Q: What does ωB97M-V/SMD//B3LYP-D4 give for the first transition state in the aqueous oxidation of the Si-H bond of Si(SiH3)3-H (a cluster model of silicon) by H2O2 (4 further explicit waters, etchant at 1 mol/L, multistep oxidation; at this point: Si-O forms and H transfer)?
A: The WBI(Si–H_leaving) is 0.88, the IAO partial charge of the central Si is 0.29 e, the IAO charge q(H) of the leaving atom is -0.15 e and the WBI(Si–O, forming) is 0.29.